GaAgRhMg (F-43m, No. 216)
functional: HSE06
heat of formation: -0.44 eV per atom

Al3Pt (P63/mmc, No. 194)
functional: MS-B86bl
heat of formation: -0.55 eV per atom

ReFe3TiSc (R3m, No. 160)
functional: MACE-MPA-0 (machine-learned potential)
remark: not the ground state
heat of formation: -0.24 eV per atom

Zn3IrTi4 (P4/mmm, No. 123)
functional: vdW-DF-cx
remark: doubtful: it includes the strain energy of another functional's geometry
heat of formation: -0.38 eV per atom

rock-salt boron monophosphide
functional: LDA
heat of formation: 0.56 eV per atom
expt.: BP (phase not stated): formation enthalpy = -27.6 kcal/mol (298 K, crystalline, fluorine bomb calorimetry)

niobium gallium carbide (R3m, No. 160)
functional: r2SCAN+SOC
heat of formation: -0.63 eV per atom

TiZrN2O (C2/m, No. 12)
functional: MACE-MPA-0 (machine-learned potential)
heat of formation: -2.04 eV per atom

ZnBaSi3 (I4mm, No. 107)
functional: MACE-MPA-0 (machine-learned potential)
heat of formation: -0.17 eV per atom

W3NbCN3 (P-6m2, No. 187)
functional: WC
remark: doubtful: it includes the strain energy of another functional's geometry
heat of formation: -0.60 eV per atom

Pd7Sr (Fm-3m, No. 225)
functional: HSE06
heat of formation: -0.25 eV per atom

Ge4SSe2Te (P4/mmm)
functional: PET-OMat-S (machine-learned potential)
heat of formation: -0.14 eV per atom

ZnAgMg2Ba (I4mm, No. 107)
functional: r²SCAN
heat of formation: -0.18 eV per atom